## Al4 Ge1 O14 Si3 (space group R-3m)
DFT-PBEsol results
mh* (harmonic average over directions): 1.234 m₀
median photon energy hν for optical transitions: 11.33 eV

## C3 I3 N3 (space group R-3c), pressure: 3 GPa
HSE06+D3 results
remark: doubtful
mh* (harmonic average over directions): 2.115 m₀

## C15H26O3S (space group P1), at 1.5 GPa
MGGAC results
remark: doubtful
mh* (harmonic average over directions): 5.425 m₀

## Bi1 O6 Sb1 Sr2 (space group R-3)
N12 results
mh* (harmonic average over directions): 1.163 m₀

## Al4 As1 Ga2 P5 (space group P3m1)
TASK results
mh* (harmonic average over directions): 0.408 m₀
median photon energy hν for optical transitions: 5.872 eV

## Ga1 In1 Na2 Se4 (space group Amm2)
DFT (r2SCAN) results
remark: doubtful
mh* (harmonic average over directions): 1.339 m₀

## Al2 La1 O6 Y1 (space group Imm2)
r2SCAN+rVV10 results
remark: doubtful
mh* (harmonic average over directions): 1.060 m₀

## Cd2 S4 Se3 Zn5 (space group R3m)
DFT (r2SCAN) results
mh* (harmonic average over directions): 0.479 m₀

## C3HClTe3 (space group P21/c), pressure: 4 GPa
DFT (LDA) results
mh* (harmonic average over directions): 1.073 m₀

## As1 F1 S3 (space group Pc), lattice parameters set to PS3F values
r2SCAN+D3(BJ) results
mh* (harmonic average over directions): 0.605 m₀

## C12H10Cl2CdN2O4 (space group P-1)
rVV10 results
remark: doubtful
mh* (harmonic average over directions): 1.997 m₀

## Br1 Pd1 S1 (space group C2/m)
r2SCAN+rVV10 results
remark: doubtful
mh* (harmonic average over directions): 1.352 m₀